Computed values

MnP4O11 in No. 14 by r2SCAN+U -> mean Bader basin volume (Mn) 10.1 Å³, mean Bader basin volume (P) 3.0 Å³, mean Bader basin volume (O) 16.9 Å³
Ni2FeO2(BO3) in No. 55 by r2SCAN+U -> mean Bader basin volume (Ni) 8.6 Å³, mean Bader basin volume (Fe) 7.5 Å³, mean Bader basin volume (B) 1.6 Å³, mean Bader basin volume (O) 11.7 Å³
YTiTaO6 in P21/c by r2SCAN -> mean Bader basin volume (Y) 11.9 Å³, mean Bader basin volume (Ti) 7.2 Å³, mean Bader basin volume (Ta) 9.2 Å³, mean Bader basin volume (O) 12.9 Å³
Ti3B3N in No. 63 by r2SCAN -> mean Bader basin volume (Ti) 8.6 Å³, mean Bader basin volume (B) 9.4 Å³, mean Bader basin volume (N) 11.8 Å³
Ag3Mg2(PO4)3 in No. 15 by r2SCAN -> mean Bader basin volume (Ag) 16.4 Å³, mean Bader basin volume (Mg) 4.6 Å³, mean Bader basin volume (P) 2.8 Å³, mean Bader basin volume (O) 13.4 Å³
Ag5Sb in No. 65 by r2SCAN -> mean Bader basin volume (Ag) 17.8 Å³, mean Bader basin volume (Sb) 22.9 Å³
TiCoNiSn in No. 216 by r2SCAN -> mean Bader basin volume (Ti) 10.1 Å³, mean Bader basin volume (Co) 14.2 Å³, mean Bader basin volume (Ni) 14.1 Å³, mean Bader basin volume (Sn) 17.9 Å³
Ca4LaAg5 in P4/mmm by r2SCAN -> mean Bader basin volume (Ca) 15.2 Å³, mean Bader basin volume (La) 24.7 Å³, mean Bader basin volume (Ag) 34.0 Å³
MgPu2Br6 in No. 12 by r2SCAN+rVV10 -> mean Bader basin volume (Mg) 6.0 Å³, mean Bader basin volume (Pu) 23.7 Å³, mean Bader basin volume (Br) 36.6 Å³
Ba3Au8 in No. 71 by r2SCAN -> mean Bader basin volume (Ba) 26.4 Å³, mean Bader basin volume (Au) 26.9 Å³
Ba3GeCl2 in Immm by r2SCAN+rVV10 -> mean Bader basin volume (Ba) 30.9 Å³, mean Bader basin volume (Ge) 51.3 Å³, mean Bader basin volume (Cl) 34.5 Å³
C4H6ClLiN2 in No. 29 by r2SCAN+rVV10 -> mean Bader basin volume (Li) 3.3 Å³, mean Bader basin volume (C) 10.8 Å³, mean Bader basin volume (N) 23.2 Å³, mean Bader basin volume (H) 6.0 Å³, mean Bader basin volume (Cl) 34.9 Å³
Sr3Ca4Ag4 in No. 71 by r2SCAN -> mean Bader basin volume (Sr) 24.4 Å³, mean Bader basin volume (Ca) 19.9 Å³, mean Bader basin volume (Ag) 52.7 Å³
AlPuF6 in No. 225 by r2SCAN+U -> mean Bader basin volume (Al) 3.0 Å³, mean Bader basin volume (Pu) 19.6 Å³, mean Bader basin volume (F) 16.5 Å³
Ti2Nb3Mo4 in No. 164 by r2SCAN -> mean Bader basin volume (Ti) 10.5 Å³, mean Bader basin volume (Nb) 16.3 Å³, mean Bader basin volume (Mo) 19.5 Å³
Mn3GaC in No. 221 by r2SCAN -> mean Bader basin volume (Mn) 11.5 Å³, mean Bader basin volume (Ga) 18.1 Å³, mean Bader basin volume (C) 10.4 Å³